First-principles data

When Pdᵢ in AlV₂C (space group No. 194) is calculated with DFT (r2SCAN), the Pd magnetic moment is 0 μ_B, the defect relaxation volume is 18.0 Å3, the shortest palladium-aluminum distance is 2.19 Å and the shortest palladium-vanadium distance is 2.74 Å.